1. Ca2NdRuO6 (Pc), (010)-oriented surface: DFT (r2SCAN) (remark: 4f levels left out) valence band maximum below the vacuum level 5.38 eV
2. GeTe (Pnma), (100)-oriented surface: r2SCAN+rVV10 valence band maximum below the vacuum level 4.51 eV